Calculated properties

Within r2SCAN+rVV10, a free-standing (100) film of 8 cation layers cut from rock salt (Fm-3m) AlN (2×2 cell, with 2 HF taken up on each face per 32 Å² cell) (remark: not checked against measurements; it may have no barrier to the lower form; only metastable) is found to have an effective CN in cation plane 1, numbered from the surface inward and averaged over both faces of 4.7, an effective CN in cation plane 2, numbered from the surface inward and averaged over both faces of 5.9, an effective CN in cation plane 3, numbered from the surface inward and averaged over both faces of 6.0 and an effective CN in cation plane 4, numbered from the surface inward and averaged over both faces of 6.0.

a slab model of the orthorhombic Pca21 ZrO₂ (110) surface (free-standing, 8 cation layers) (polar axis c, with 3 × (O replaced by 2 F) on each face per 37 Å² cell) was studied in r2SCAN+rVV10 (remark: not checked against measurements; it may have no barrier to the lower form; only metastable), where its effective CN in cation plane 1, numbered from the surface inward and averaged over both faces equals 5.7, its effective CN in cation plane 2, numbered from the surface inward and averaged over both faces equals 6.9, its effective CN in cation plane 3, numbered from the surface inward and averaged over both faces equals 6.9 and its effective CN in cation plane 4, numbered from the surface inward and averaged over both faces equals 6.6.

Within r2SCAN+rVV10, a slab model of the monoclinic Hf₀.₅Zr₀.₅O₂ (011) surface (P21/c, free-standing, 8 cation layers) (Hf and Zr in alternate planes, with 1 HF taken up on each face per 38 Å² cell) (remark: not checked against measurements; sensitive to the arrangement of H) is found to have an effective coordination number CN_eff for cation plane 1, starting from the termination with the higher vacuum level of 5.8, an effective coordination number CN_eff for cation plane 2, starting from the termination with the higher vacuum level of 6.7, an effective coordination number CN_eff for cation plane 3, starting from the termination with the higher vacuum level of 6.8, an effective coordination number CN_eff for cation plane 4, starting from the termination with the higher vacuum level of 6.7, an effective coordination number CN_eff for cation plane 5, starting from the termination with the higher vacuum level of 6.7 and an effective coordination number CN_eff for cation plane 6, starting from the termination with the higher vacuum level of 6.8.

Within r2SCAN+rVV10, a freestanding (112)-oriented tetragonal HfO₂ (P42/nmc) thin film with a thickness of 7 cation layers (indexed on a 3.6 × 3.6 × 5.2 Å cell, bare) (remark: not checked against measurements) is found to have an effective CN in cation plane 1, numbered from the surface inward and averaged over both faces of 5.2, an effective CN in cation plane 2, numbered from the surface inward and averaged over both faces of 5.8, an effective CN in cation plane 3, numbered from the surface inward and averaged over both faces of 6.6 and an effective CN in cation plane 4, numbered from the surface inward and averaged over both faces of 6.2.